Simulation summary

LiPbBr3 (P21/m) by r2SCAN+rVV10 => hole effective mass (harmonic mean over directions) 2.218 mₑ